compound  symmetry  theory  mean Bader charge (Rb) [e]  mean Bader charge (Pu) [e]  mean Bader charge (F) [e]
RbPuF5  P-1, triclinic  r²SCAN+U  0.92  2.80  -0.74